Formula	Symmetry	System	Theory	Remark	Result
monoclinic HfO2	P21/c, No. 14	zirconium-zirconium pair (Zr_Hf–Zr_Hf), spin magnetic moments of 0 and 1 μB in charge states 0 and -1, respectively	HSE06 + one-dimensional multiphonon theory	from an extrapolated curve; such values missed their lab check badly, and real capture can be far faster	electron capture cross section by direct multiphonon emission at 300 K for the defect in charge state 0 3.6e-15 cm²; electron capture cross section by direct multiphonon emission at 150 K for the defect in charge state 0 1.8e-15 cm²; electron capture cross section by direct multiphonon emission at 450 K for the defect in charge state 0 5.5e-15 cm²; nonradiative electron capture coefficient at 300 K, direct multiphonon emission, for a center initially in charge state 0 3.3e-08 cm³/s; local Arrhenius activation energy of the electron-capture cross-section σ_n at about 300 K, trap charge 0 before capture 0.03 eV
4H-CSi	P63mc, No. 186	vacancy-fluorine pair (V_C–F_C), kk configuration on C sites, total magnetic moment 0 μ_B for q = +1 and 1 μ_B for q = 0, metastable configuration for q = +1	HSE06 + one-dimensional multiphonon theory	one vibration describes it poorly; other routes probably dominate; such values missed their lab check badly, and real capture can be far faster	hole-capture cross section of the 0 charge state at 300 K, direct multiphonon process 6.6e-24 cm²; hole-capture cross section of the 0 charge state at 150 K, direct multiphonon process 4.8e-24 cm²; hole-capture cross section of the 0 charge state at 450 K, direct multiphonon process 1.3e-23 cm²; hole capture coefficient C_p at 300 K by direct multiphonon capture, initial charge state 0 6e-17 cm³/s; thermal activation energy of σ_p near 300 K, hole capture by the defect in charge state 0 0.03 eV